First-principles data

Task: estimate the optB88-vdW//rev-vdW-DF2 result for CH3CH2CH2CH3 adsorbed on Mo/Si-terminated tetragonal MoSi2(110) (remark: the same calculation in rev-vdW-DF2 missed its lab check).
Answer: adsorption energy, with more negative values meaning stronger binding -0.62 eV and formation energy (reference species: CH4(g), H2(g)) 1.34 eV

Task: estimate the RPA+rSE@PBEsol//r²SCAN+rVV10 result for AlCl3 on partially silylated alpha-cristobalite SiO2(101) with 2.4 OSiMe3 and 2.4 OH per nm² (non-dissociative adsorption, θ = 0.61 nm⁻²) (remark: not checked against measurements; distant slab atoms move, so it may depend on the cell's size; one of several forms of this termination; counts from the monomer, though the vapour can be largely dimers).
Answer: Ead (negative values indicate attraction to the surface) -1.51 eV

Task: estimate the ωB97M-V//r²SCAN+rVV10 result for SiH3(NiPr2) on H-terminated Si(111), all top-layer Si dangling bonds capped by H (non-dissociative adsorption, θ = 0.87 nm⁻²) (remark: not checked against measurements).
Answer: Ead (negative values indicate attraction to the surface) -0.53 eV

Task: estimate the rev-vdW-DF2 result for Rh(acac)3 adsorbed on Rh(111) precovered with 15.9 Si per nm² (1.57 nm² cell, acac: acetylacetonate) (remark: this method missed its lab check on clean surfaces).
Answer: adsorption energy, with more negative values meaning stronger binding -0.65 eV